amorphous InGaZnO4 (a-InGaZnO4), In atom (bonded to 5 O; to 6 O without the defect; 2.35 Å from the defect) at an O vacancy (charge +2; the missing O was bonded to 2 In and 2 Zn; nearest metals Zn at 2.1 Å, In at 2.3 Å, In at 2.4 Å, Zn at 2.6 Å and Ga at 3.2 Å) by HSE06 on r²SCAN geometries (remark: such values missed their lab check, which had only other elements; a learned potential made the glass) => quadrupole coupling C_Q of ¹¹⁵In 226 MHz